Computed values

1. ordered W0.25Mo0.75 (space group P4/mmm, No. 123), +1.5% biaxial strain in the (001) plane, other dimensions held: PBEsol (remark: doubtful) E_strain 13.76 meV per atom
2. InAl3P2Sb2 (space group R3m, No. 160): SevenNet-0 (machine-learned potential) (remark: without LO-TO splitting) highest phonon wavenumber at q = 0 (without LO–TO splitting) 424 cm-1
3. Au4SnSb (space group R3, No. 146), at 6 GPa: LAK DOS within ~0.2 eV of EF 0.339 states/eV per atom
4. L11 PtAg (space group R-3m): optB88-vdW DOS within ~0.2 eV of EF 0.413 states/eV per atom, average electron speed at the Fermi level 8.312 10⁵ m/s
5. W2MoO9 (space group P4/mmm): PBEsol DOS within ~0.4 eV of EF 0.104 states/eV per atom
6. Tl3AsSe2S (space group Cm), +1.6% uniaxial strain along [001]: GW (G0W0 from PBE) theoretical band gap 1.46 eV
7. GaTe, 2D sheet: HSE06 EA 3.61 eV
8. ZnSe, -2.25% biaxial strain in the (110) plane, other dimensions held: PBE E_strain 10.76 meV per atom, average in-plane stress (σxx + σyy)/2 (tensile > 0) -3.374 GPa
9. Pb3CdSn2S6 (space group Cmmm): LDA DOS within ~0.4 eV of EF 0.051 states/eV per atom
10. Zr2TiO6 (space group Immm, No. 71): PBEsol theoretical Eg^dir 1.815 eV
11. SnSi5C6 (space group P3m1), +2.25% biaxial strain in the (0001) plane: PBE me* 0.40 m0
12. YScBN3 (space group C2/m): MS2 (remark: doubtful) me* 0.34 m0